Relaxed structures from a DFT study of the As vacancy at the Ga core of the Frank partial of vacancy type in GaAs (F-43m)

They can include metastable forms and reference structures, such as a clean host or a free molecule. Learned potentials proposed many of the starting structures, and made any amorphous part.

The defect in the dipole's cell (As307Ga308, charge +1), relaxed in r2SCAN:
615
Lattice="21.3215 -21.2769 -1.8854 20.0624 21.2769 1.9412 0 0 16.0337" pbc="T T T"
As 28.372 -5 -0.18
Ga 28.47 -7.464 -0.087
As 23.969 -11.862 0.038
Ga 26.285 -11.018 0.009
As 26.277 -8.549 0.004
Ga 21.684 -7.763 0.042
As 33.065 -7.434 0.017
Ga 7.863 -6.645 0.043
Ga 35.277 -6.258 0.044
As 21.68 -5.32 0.041
Ga 23.982 -4.586 0.022
As 7.913 -4.174 0.03
Ga 30.511 -3.856 -0.044
As 35.285 -3.732 0.045
Ga 10.275 -3.618 -0.035
Ga 3.356 -2.96 0.03
As 24.015 -2.145 0.028
As 3.502 -0.473 0.041
As 19.115 -18.34 0.095
Ga 21.502 -17.576 0.093
As 21.588 -15.112 0.069
Ga 23.944 -14.329 0.052
Ga 16.952 -14.098 0.079
As 16.998 -11.635 0.069
Ga 19.343 -10.951 0.059
Ga 12.427 -10.406 0.079
As 19.365 -8.503 0.055
As 12.439 -7.952 0.088
Ga 14.806 -7.391 0.055
As 14.836 -4.959 0.057
Ga 17.179 -4.329 0.06
Ga 37.648 -2.85 0.054
As 17.239 -1.91 0.083
Ga 19.551 -1.174 0.059
Ga 12.701 -0.59 0.091
As 37.727 -0.354 0.053
As 30.594 0.532 0.089
Ga 14.953 2.122 0.214
Ga 29.699 -1.651 0.448
Ga 26.155 -1.183 0.392
As 12.598 1.743 0.868
Ga 9.467 7.59 1.775
As 29.702 -8.062 1.95
As 7.361 6.196 1.929
As 14.094 7.663 1.917
As 9.529 10.056 1.858
As 16.31 11.026 1.946
Ga 11.685 11.351 1.9
Ga 27.459 -14.274 2.021
As 27.47 -11.764 2.019
Ga 22.812 -11.044 2.047
Ga 29.66 -10.554 1.968
As 22.832 -8.586 2.042
Ga 25.139 -7.767 2.022
Ga 31.867 -6.765 2.013
As 25.134 -5.316 2.028
Ga 27.388 -4.391 1.96
As 31.862 -4.246 1.987
As 4.505 -3.842 2.032
Ga 6.893 -3.169 2.033
Ga 34.055 -2.924 2.035
As 7.175 -0.653 2.02
Ga 4.817 0.318 2.019
As 22.988 1.174 2.05
As 4.972 2.822 2.006
Ga 7.377 3.613 2.012
Ga 34.563 4.043 2.038
As 25.311 4.34 2.031
As 18.539 4.521 2.044
Ga 27.656 4.914 2.04
Ga 20.828 5.297 2.03
As 34.659 6.525 2.019
As 27.729 7.346 2.015
As 20.849 7.734 1.995
Ga 30.106 7.856 2.015
Ga 23.165 8.461 1.999
Ga 16.342 8.584 1.961
As 30.122 10.313 2.003
As 23.191 10.906 1.984
Ga 25.529 11.593 1.992
Ga 18.617 11.861 1.964
As 25.562 14.042 1.979
As 18.64 14.318 1.953
Ga 20.982 15.095 1.968
As 21.048 17.557 1.959
As 22.686 -18.405 2.101
Ga 17.952 -17.486 2.099
As 25.121 -15.139 2.059
As 18.068 -15.008 2.082
Ga 20.429 -14.275 2.075
As 20.478 -11.812 2.062
As 13.546 -11.334 2.073
Ga 15.897 -10.715 2.073
As 15.915 -8.265 2.071
As 8.956 -7.571 2.055
Ga 18.26 -7.624 2.062
Ga 11.304 -6.964 2.063
As 18.28 -5.187 2.065
As 11.319 -4.48 2.067
Ga 20.592 -4.462 2.053
Ga 13.726 -4.112 2.063
As 20.66 -2.025 2.064
As 27.728 -1.962 2.059
As 13.703 -1.716 2.072
Ga 22.951 -1.247 2.071
Ga 16.08 -1.072 2.077
As 34.097 -0.297 2.055
Ga 38.966 0.457 2.055
Ga 31.94 1.03 2.091
As 16.255 1.319 2.09
Ga 25.3 1.934 2.057
Ga 18.522 2.093 2.064
As 32.178 3.501 2.056
Ga 13.993 5.269 2.124
As 11.565 4.76 2.532
As 12.745 1.507 3.385
As 10.846 6.905 3.65
Ga 12.899 8.291 3.897
As 12.89 10.725 3.912
Ga 15.134 11.774 3.947
As 15.15 14.252 3.936
As 17.508 17.596 3.946
As 19.979 20.874 3.949
Ga 26.272 -11.035 4.03
As 26.277 -8.573 4.027
As 12.444 -7.936 4.044
Ga 28.504 -7.566 3.999
As 33.061 -7.45 4.012
Ga 35.272 -6.259 4.045
As 28.485 -5.166 3.981
Ga 24 -4.55 4.04
Ga 30.555 -3.892 4.006
As 35.277 -3.731 4.037
Ga 3.356 -2.963 4.028
As 24.104 -2.115 4.048
As 3.508 -0.478 3.998
Ga 1.172 0.397 3.995
Ga 15.042 2.117 4.027
As 8.555 2.619 4.04
As 35.632 3.054 4.045
Ga 3.754 3.657 3.991
As 21.918 4.447 4.044
Ga 17.435 5.346 4.048
As 31.215 6.944 4.031
Ga 33.58 7.485 4.026
As 24.279 7.605 4.008
As 17.442 7.778 3.987
Ga 26.616 8.265 3.998
Ga 19.74 8.579 4.002
As 26.643 10.699 3.992
As 19.752 11.027 3.977
Ga 29.015 11.246 4.003
Ga 22.082 11.778 3.989
As 22.123 14.238 3.975
Ga 24.474 14.96 3.985
Ga 17.471 15.127 3.954
Ga 19.878 18.396 3.957
As 19.118 -18.342 4.106
Ga 21.503 -17.582 4.107
As 21.585 -15.118 4.082
Ga 23.94 -14.339 4.068
Ga 16.951 -14.102 4.084
As 23.96 -11.873 4.053
As 17.001 -11.638 4.074
Ga 19.346 -10.949 4.068
Ga 12.436 -10.39 4.062
As 19.374 -8.499 4.063
Ga 21.696 -7.758 4.05
Ga 14.807 -7.368 4.081
Ga 7.856 -6.642 4.06
As 21.702 -5.312 4.051
As 14.831 -4.931 4.09
Ga 17.18 -4.324 4.072
As 7.897 -4.167 4.062
Ga 37.642 -2.849 4.057
As 17.238 -1.905 4.066
Ga 19.547 -1.165 4.065
Ga 26.357 -1.211 4.122
Ga 12.706 -0.781 4.132
As 37.725 -0.353 4.058
Ga 8.248 0.114 4.144
As 30.566 0.517 4.086
Ga 35.385 0.525 4.052
As 26.412 1.158 4.075
As 19.564 1.263 4.095
Ga 21.862 2.017 4.062
As 28.748 4.112 4.065
As 15.171 4.511 4.085
Ga 31.134 4.492 4.068
Ga 24.225 5.177 4.057
Ga 10.263 -3.642 4.173
Ga 11.027 3.104 4.247
Ga 29.63 -1.684 4.279
As 10.351 -1.222 4.812
Ga 28.629 1.83 4.838
Ga 9.545 7.362 5.764
As 9.574 9.927 5.793
Ga 29.707 -10.655 5.938
As 7.346 6.162 5.888
As 13.992 7.535 5.933
Ga 11.676 11.327 5.907
Ga 27.493 -14.305 6.038
As 27.485 -11.797 6.022
As 29.767 -8.177 5.974
Ga 25.142 -7.766 6.034
Ga 31.891 -6.788 6.021
As 25.143 -5.313 6.038
Ga 27.397 -4.383 6.003
As 31.901 -4.27 6.016
As 4.469 -3.856 6.041
Ga 34.083 -2.939 6.047
Ga 4.67 0.34 6.027
As 4.954 2.825 5.995
Ga 7.376 3.608 6.01
Ga 34.544 4.032 6.047
As 25.351 4.339 6.05
Ga 27.682 5.057 6.047
As 34.656 6.517 6.032
As 27.716 7.452 6.025
As 20.863 7.725 6.005
Ga 30.109 7.889 6.027
Ga 23.18 8.449 6.023
Ga 16.251 8.517 5.979
As 30.132 10.339 6.013
As 23.195 10.896 5.999
As 16.283 10.981 5.958
Ga 25.534 11.572 6.003
Ga 18.594 11.839 5.975
As 25.561 14.027 5.993
As 18.628 14.302 5.962
Ga 20.973 15.087 5.973
As 21.046 17.552 5.962
As 22.697 -18.406 6.114
Ga 17.948 -17.486 6.106
As 25.138 -15.145 6.069
As 18.064 -15.007 6.091
Ga 20.424 -14.275 6.084
As 20.476 -11.812 6.072
As 13.536 -11.313 6.08
Ga 22.809 -11.043 6.058
Ga 15.897 -10.727 6.078
As 22.834 -8.584 6.053
As 15.919 -8.283 6.073
As 8.968 -7.58 6.063
Ga 18.261 -7.626 6.068
Ga 11.352 -7.094 6.076
As 18.284 -5.192 6.07
As 11.403 -4.665 6.081
Ga 20.596 -4.461 6.057
Ga 13.736 -4.008 6.095
Ga 6.835 -3.169 6.063
As 20.663 -2.027 6.068
As 27.745 -1.955 6.063
As 13.852 -1.564 6.14
Ga 22.973 -1.259 6.058
Ga 16.201 -1.029 6.089
As 6.926 -0.637 6.08
As 34.143 -0.326 6.059
Ga 38.975 0.453 6.063
Ga 31.964 0.898 6.083
As 22.952 1.165 6.062
As 16.06 1.373 6.134
Ga 25.225 1.92 6.072
Ga 18.394 2.108 6.088
As 32.17 3.428 6.058
As 18.513 4.533 6.074
Ga 13.898 5.086 6.07
Ga 20.815 5.285 6.054
As 12.104 3.449 6.383
As 10.38 -1.186 7.339
Ga 28.632 1.822 7.309
As 10.69 6.899 7.827
Ga 12.824 8.218 7.927
As 12.864 10.682 7.921
As 15.135 14.248 7.943
Ga 26.283 -11.039 8.032
As 26.283 -8.581 8.033
Ga 28.529 -7.619 7.996
As 33.062 -7.441 8.041
As 28.515 -5.212 7.984
Ga 24.007 -4.553 8.05
As 7.912 -4.174 8.047
Ga 30.565 -3.903 8.015
Ga 10.274 -3.618 7.983
Ga 3.355 -2.959 8.046
Ga 8.334 0.211 7.959
Ga 1.17 0.397 8.035
As 8.585 2.833 8.039
As 35.631 3.05 8.048
Ga 3.773 3.654 8.001
As 28.748 4.119 8.034
Ga 31.134 4.495 8.038
As 31.215 6.947 8.029
Ga 33.576 7.5 8.03
As 24.281 7.575 8.04
As 17.448 7.779 7.981
Ga 26.612 8.256 8.049
Ga 19.744 8.577 7.996
As 26.638 10.69 8.02
As 19.751 11.025 7.981
Ga 29.008 11.241 8.017
Ga 15.107 11.761 7.95
Ga 22.078 11.778 7.994
As 22.113 14.235 7.981
Ga 24.461 14.95 7.989
Ga 17.462 15.125 7.96
As 17.503 17.598 7.952
Ga 19.881 18.398 7.963
As 20.004 20.877 7.956
As 19.114 -18.342 8.111
Ga 21.5 -17.579 8.11
As 21.586 -15.116 8.086
Ga 23.941 -14.337 8.07
Ga 16.951 -14.098 8.095
As 23.967 -11.874 8.057
As 17 -11.634 8.085
Ga 19.345 -10.948 8.077
Ga 12.424 -10.409 8.097
As 19.373 -8.498 8.071
As 12.438 -7.954 8.105
Ga 21.693 -7.755 8.058
Ga 14.805 -7.391 8.072
Ga 7.862 -6.645 8.062
Ga 35.273 -6.257 8.062
As 21.703 -5.31 8.057
As 14.834 -4.959 8.071
Ga 17.176 -4.327 8.073
As 35.279 -3.729 8.063
Ga 37.644 -2.85 8.07
As 24.113 -2.118 8.051
As 17.247 -1.909 8.103
Ga 29.57 -1.715 8.126
Ga 19.563 -1.175 8.089
Ga 26.36 -1.197 8.065
Ga 12.699 -0.59 8.108
As 3.503 -0.473 8.057
As 37.724 -0.354 8.068
As 30.553 0.492 8.072
Ga 35.382 0.521 8.069
As 26.414 1.167 8.069
As 19.578 1.254 8.061
Ga 21.878 2.007 8.075
Ga 10.719 4.385 8.146
As 21.93 4.437 8.055
As 15.11 4.528 8.115
Ga 24.246 5.134 8.068
Ga 17.388 5.35 8.081
Ga 14.955 2.124 8.231
As 12.599 1.744 8.88
Ga 9.463 7.593 9.797
As 7.359 6.194 9.947
As 14.088 7.667 9.932
As 9.52 10.057 9.883
Ga 11.679 11.344 9.921
Ga 27.459 -14.283 10.044
As 27.47 -11.777 10.046
Ga 29.673 -10.594 10.028
As 29.736 -8.12 10.042
Ga 25.139 -7.758 10.036
Ga 31.879 -6.775 10.048
Ga 27.42 -4.4 9.986
As 4.505 -3.84 10.049
Ga 6.894 -3.168 10.049
As 7.175 -0.652 10.037
Ga 4.817 0.318 10.036
As 4.971 2.821 10.023
Ga 7.376 3.613 10.029
Ga 34.56 4.041 10.049
As 34.657 6.523 10.035
As 27.724 7.334 10.037
As 20.848 7.734 10.014
Ga 30.1 7.851 10.039
Ga 23.165 8.461 10.025
Ga 16.337 8.586 9.976
As 30.119 10.309 10.023
As 23.191 10.906 10.004
As 16.305 11.028 9.96
Ga 25.528 11.593 10.012
Ga 18.613 11.862 9.979
As 25.562 14.042 9.997
As 18.636 14.319 9.968
Ga 20.979 15.097 9.982
As 21.047 17.558 9.974
As 22.685 -18.407 10.119
Ga 17.949 -17.489 10.115
As 25.12 -15.144 10.078
As 18.066 -15.011 10.098
Ga 20.427 -14.277 10.092
As 20.476 -11.815 10.079
As 13.538 -11.348 10.089
Ga 22.812 -11.046 10.063
Ga 15.89 -10.723 10.088
As 22.834 -8.588 10.057
As 15.909 -8.272 10.086
As 8.955 -7.574 10.073
Ga 18.255 -7.628 10.074
Ga 11.303 -6.967 10.08
As 25.144 -5.309 10.052
As 18.271 -5.191 10.074
As 11.318 -4.482 10.084
Ga 20.579 -4.461 10.054
As 31.876 -4.254 10.051
Ga 13.724 -4.112 10.079
Ga 34.057 -2.922 10.06
As 20.697 -2.028 10.078
As 27.708 -1.963 10.05
As 13.702 -1.716 10.088
Ga 23.009 -1.262 10.067
Ga 16.079 -1.074 10.092
As 34.084 -0.295 10.063
Ga 38.966 0.455 10.069
Ga 31.912 1.027 10.057
As 23.006 1.157 10.082
As 16.255 1.318 10.107
Ga 18.523 2.092 10.081
As 32.175 3.496 10.052
As 25.327 4.25 10.096
As 18.538 4.521 10.062
Ga 27.648 4.9 10.061
Ga 13.989 5.273 10.138
Ga 20.827 5.296 10.052
Ga 25.354 1.811 10.171
As 11.562 4.765 10.542
As 12.742 1.506 11.397
Ga 29.609 -1.678 11.722
As 10.844 6.905 11.669
Ga 12.897 8.291 11.916
As 12.888 10.724 11.933
Ga 26.269 -11.034 12.049
As 26.267 -8.571 12.044
Ga 28.48 -7.545 12.044
As 33.071 -7.45 12.048
As 28.449 -5.129 12.047
Ga 23.93 -4.554 12.04
Ga 3.357 -2.963 12.045
As 3.507 -0.477 12.016
Ga 1.171 0.396 12.012
Ga 15.038 2.117 12.04
Ga 3.753 3.654 12.01
As 31.203 6.911 12.047
Ga 33.567 7.468 12.043
As 24.279 7.592 12.027
As 17.438 7.78 12.001
Ga 26.614 8.258 12.017
Ga 19.736 8.581 12.017
As 26.642 10.693 12.01
As 19.749 11.029 11.991
Ga 29.013 11.242 12.022
Ga 15.132 11.774 11.964
Ga 22.078 11.785 12.003
As 22.121 14.243 11.99
As 15.149 14.252 11.953
Ga 24.474 14.962 12.001
Ga 17.47 15.127 11.97
As 17.507 17.597 11.962
Ga 19.877 18.396 11.973
As 19.979 20.874 11.965
As 19.115 -18.343 12.122
Ga 21.502 -17.582 12.123
As 21.584 -15.118 12.099
Ga 23.938 -14.339 12.086
Ga 16.941 -14.114 12.1
As 23.958 -11.873 12.071
As 16.991 -11.65 12.09
Ga 19.336 -10.96 12.083
Ga 12.43 -10.399 12.078
As 19.359 -8.512 12.077
As 12.44 -7.944 12.06
Ga 21.678 -7.774 12.059
Ga 14.803 -7.373 12.097
Ga 7.855 -6.642 12.077
Ga 35.279 -6.26 12.066
As 21.656 -5.336 12.052
As 14.827 -4.936 12.105
Ga 17.175 -4.327 12.084
As 7.897 -4.167 12.079
Ga 30.525 -3.879 12.067
As 35.285 -3.733 12.056
Ga 37.647 -2.849 12.076
As 24.132 -2.14 12.056
As 17.24 -1.908 12.077
Ga 19.553 -1.173 12.064
Ga 12.704 -0.781 12.147
As 37.725 -0.353 12.072
As 30.566 0.499 12.058
Ga 35.383 0.523 12.053
As 19.561 1.257 12.11
Ga 21.86 2.007 12.073
As 8.554 2.619 12.057
As 35.628 3.05 12.057
As 28.731 4.056 12.076
As 21.919 4.44 12.061
Ga 31.117 4.45 12.078
As 15.166 4.511 12.098
Ga 24.233 5.159 12.073
Ga 17.429 5.347 12.062
Ga 10.264 -3.643 12.19
Ga 8.248 0.114 12.161
As 26.451 0.829 12.182
Ga 11.026 3.104 12.258
Ga 26.533 -1.67 12.47
As 10.35 -1.223 12.829
Ga 28.597 1.763 12.833
Ga 27.208 -4.01 13.834
Ga 9.553 7.346 13.796
As 9.589 9.905 13.842
As 7.348 6.157 13.91
Ga 11.682 11.325 13.934
As 27.486 -11.789 14.04
Ga 29.704 -10.636 13.965
As 29.76 -8.144 14.001
Ga 25.13 -7.75 14.041
Ga 31.885 -6.758 14.04
As 25.106 -5.291 14.025
As 31.895 -4.234 14.04
Ga 22.956 -1.27 14.017
Ga 4.669 0.339 14.045
Ga 25.238 1.844 14.038
As 4.955 2.824 14.013
Ga 7.377 3.605 14.03
As 25.357 4.282 14.049
As 34.645 6.499 14.048
As 27.713 7.427 14.038
As 13.992 7.533 13.95
As 20.859 7.726 14.017
Ga 30.105 7.869 14.042
Ga 16.251 8.517 13.995
Ga 23.174 8.461 14.025
As 30.128 10.323 14.029
As 23.191 10.905 14.009
As 16.283 10.981 13.974
Ga 25.533 11.574 14.018
Ga 18.594 11.84 13.991
As 25.561 14.028 14.008
As 18.629 14.303 13.978
Ga 20.973 15.089 13.989
As 21.046 17.553 13.979
As 22.697 -18.405 14.131
Ga 17.947 -17.487 14.123
As 25.139 -15.142 14.086
As 18.063 -15.009 14.108
Ga 20.423 -14.275 14.1
Ga 27.494 -14.302 14.056
As 20.473 -11.812 14.088
As 13.531 -11.322 14.096
Ga 22.806 -11.038 14.074
Ga 15.891 -10.734 14.094
As 22.824 -8.578 14.066
As 15.912 -8.289 14.089
As 8.968 -7.581 14.078
Ga 18.254 -7.633 14.084
Ga 11.352 -7.095 14.092
As 18.27 -5.198 14.087
As 11.404 -4.667 14.097
Ga 20.581 -4.471 14.067
Ga 13.737 -4.01 14.112
As 4.469 -3.855 14.058
Ga 6.835 -3.169 14.079
Ga 34.096 -2.934 14.064
As 20.65 -2.038 14.076
Ga 16.199 -1.031 14.098
As 6.926 -0.637 14.097
As 34.166 -0.338 14.074
Ga 38.973 0.454 14.078
Ga 31.971 0.828 14.074
As 22.945 1.152 14.073
As 16.053 1.372 14.147
Ga 18.385 2.108 14.095
As 32.157 3.38 14.066
Ga 34.529 4.013 14.061
As 18.507 4.533 14.087
Ga 27.678 5.027 14.052
Ga 13.897 5.084 14.086
Ga 20.808 5.285 14.061
As 13.851 -1.565 14.154
As 12.104 3.445 14.394
Ga 28.657 1.805 15.307
As 10.381 -1.187 15.356
As 10.702 6.88 15.852
Ga 12.83 8.212 15.947
As 12.874 10.676 15.943
Ga 8.334 0.209 15.977
As 26.425 1.124 16.047
Ga 3.774 3.656 16.019
As 28.741 4.099 16.05
Ga 24.234 5.156 16.03
As 31.212 6.923 16.044
Ga 33.571 7.489 16.045
As 24.276 7.59 16.032
As 17.449 7.778 15.996
Ga 19.744 8.578 16.01
As 26.639 10.689 16.033
As 19.751 11.025 15.997
Ga 29.008 11.239 16.03
Ga 15.114 11.76 15.969
Ga 22.077 11.78 16.009
As 15.144 14.247 15.962
As 22.113 14.236 15.998
Ga 24.461 14.951 16.005
Ga 17.467 15.125 15.978
As 17.508 17.598 15.97
Ga 19.884 18.399 15.982
As 20.004 20.877 15.974
Ga 1.169 0.398 16.052
Ga 35.387 0.524 16.09
As 19.565 1.254 16.07
Ga 21.861 2.009 16.073
As 8.587 2.828 16.057
As 35.627 3.05 16.066
As 21.924 4.439 16.06
As 15.109 4.526 16.131
Ga 31.132 4.464 16.053
Ga 17.387 5.349 16.096
Ga 26.612 8.254 16.056
Ga 10.727 4.369 16.171
